Calculated properties

Crystal & Space group & Method & Occupation n_2p per N atom & Centre of gravity of the occupied N 2p states with respect to the top of the valence band [eV] \\
\hline
ThTaN3 & Pm-3m & r²SCAN & 4.1 & -3.08 \\